{"formula": "Si(111) terminated with one H per outermost Si atom", "case": "etch step (*Si)SiH2(OH) + HF(g) → *SiH + SiH2F(OH)(g) (HF breaking the last Si-Si back bond), 1.15 nm² supercell", "xc": "transition-state theory on RPBE//r²SCAN+rVV10", "remark": "r2SCAN+rVV10 missed its lab check on barriers", "log10 of the reaction rate per free site (s⁻¹) from the gas at 1 Torr and 25 °C": -20.5, "log10 of the reaction rate per free site (s⁻¹) from the gas at 1 Torr and 250 °C": -10.7, "log10 of the reaction rate per free site (s⁻¹) from the gas at 1 Torr and 600 °C": -5.3, "log10(k/s⁻¹) from the adsorbed state at 25 °C": -13.4}